Compound, System, Functional, Substitution energy E_sub [eV]
fluorite-type PtIn2, "cadmium incorporated on the platinum sublattice, 1 of 8 replaced", r2SCAN, 1.97